Formula; Symmetry; Functional; B0 [GPa]
AsI6InNa2; R3; GGA-PBEsol; 16
Pt2Mo-type MoNi2; -; PET-OMAD-S (machine-learned potential); 241
CuGa4Ir; P4/mmm; GGA-PBEsol; 114
Ca2RuNiGe2; P-4m2; PET-OMat-S (machine-learned potential); 61
NbSi4Ta5; P4/m; GGA-PBEsol; 220
Cu4MgSc; F-43m; SevenNet-l3i5 (machine-learned potential); 107
Ru3Ti2Zr; P4/mmm; PET-OMAD-S (machine-learned potential); 197
Mo3As2P; P-62c; PET-OMat-S (machine-learned potential); 191
AgBa2CuN; P4/mmm; SevenNet-0 (machine-learned potential); 44
CoCu2; C2/m; PET-OMat-S (machine-learned potential); 154
TaWAl2; Pm; HSE; 185
AsCd2Cl; I-42d; GGA-PBEsol; 35